At the r2SCAN meta-GGA level, Yb<sub>2</sub>Fe<sub>17</sub> (No. 194) shows an average Bader volume of Yb of 15.0 Å^3 and an average Bader volume of Fe of 13.6 Å^3.
According to r²SCAN+rVV10 shifted to the HSE06 gap, BaCdIn<sub>2</sub>Cl<sub>6</sub> (No. 148) has a long-wavelength refractive index of 1.91, an optical permittivity ε<sub>opt</sub> of 3.65, a refractive index at 589 nm of 1.97, a birefringence in the long-wavelength limit of 0.002, a birefringence at 589 nm of 0.012 and an Abbe number of 19.
At the r²SCAN shifted to the HSE06 gap level, Li<sub>2</sub>WO<sub>4</sub>(IV) shows an energy at which direct absorption first reaches 1 per micrometre of 5.37 eV, a calculated absorption onset relative to the band gap of 0.11 eV, an energy at which direct absorption first reaches 10 per micrometre of 5.39 eV, a direct optical absorption coefficient α at λ = 589 nm of 0.00 per μm and an ideal solar cell efficiency for a 0.5 μm thick absorber with direct absorption only of 0.0 %.
At the r²SCAN+rVV10 level, Rb4PrHo3Se8 (R-3m) shows an electron effective mass in the ab plane of 0.49 m_0 and an electron m* (∥ c) of 0.72 m_0.
At the r²SCAN+rVV10 level, LuBr2Cl (C2/m) shows an electron effective mass m* of 1.20 m_0.
According to r2SCAN meta-GGA, CaLuCuSeS<sub>2</sub> (No. 63) has an electron effective mass m* of 0.70 m_0.
According to r²SCAN+U shifted to the HSE06 gap, CaMnP2O7 (calcium manganese diphosphate) (No. 2) has a 589 nm index of refraction with vibration direction approximately normal to (100) of 1.68, a 589 nm refractive index for polarization 4° off the c-axis of 1.69 and a refractive index n at 9° from [010] (λ = 589 nm) of 1.70.
At the r²SCAN+rVV10 level, Ca<sub>3</sub>LaAs<sub>3</sub> (No. 198) shows a pressure coefficient of the band gap dE_g/dP of -29.6 meV/GPa, a calculated slope of E<sub>g</sub> versus the natural logarithm of volume of 1.57 eV, a calculated dE_g^dir/d ln V of 1.57 eV and a hydrostatic bulk modulus of 53.0 GPa.
At the r2SCAN meta-GGA level, LaMnGe<sub>3</sub> (No. 107) shows a net magnetic moment μ of 0.00 μB/atom.
At the r2SCAN meta-GGA level, La<sub>5</sub>Mg<sub>3</sub> (No. 123) shows an average Bader volume of La of 35.1 Å^3 and an average Bader volume of Mg of 30.5 Å^3.
According to r2SCAN meta-GGA, UAs (Pm-3m) has a Drude plasma energy ħΩ_p of 1.41 eV, an rms electron group velocity at E<sub>F</sub> of 3.11 ×10⁵ m/s, a ρλ of 84.4 ×10⁻¹⁶ Ω m² and a degree of spin polarization of the current of 10 %.
According to r2SCAN meta-GGA, Y<sub>5</sub>GeS<sub>5</sub> (No. 12) has a formation energy from the elements of -2.16 eV/atom.
At the r2SCAN meta-GGA level, FeRh<sub>2</sub>Pt (No. 25) shows an unscreened free-carrier plasma energy ħω_p of 4.81 eV, a minimum unscreened plasma energy over polarizations of 4.04 eV, a plasmonic FOM (−Re ε/Im ε) at 633 nm of 0.47, an α<sub>s</sub> (opaque sample) of 27 %, a luminous transmittance of a 10 nm thick film of 11 % and a spectral width of the indefinite-permittivity range of 0.00 eV.
According to r2SCAN meta-GGA, GdPt<sub>2</sub>Sn (No. 194) has a Gd magnetic moment of 7.06 μB and a Pt magnetic moment of -0.03 μB.
According to r2SCAN meta-GGA, Ag<sub>6</sub>Au<sub>5</sub>Zn (No. 71) has a cell volume per atom of 17.1 A^3/atom.
According to r2SCAN meta-GGA, RbAuSiH<sub>6</sub> (No. 1) has an effective electron mass at 23° to the [101] direction of 0.46 m_0, a m<sub>e</sub>* at 18° from the (010) plane normal of 1.4 m_0 and an effective electron mass at 16° to the [10−1] direction of 1.4 m_0.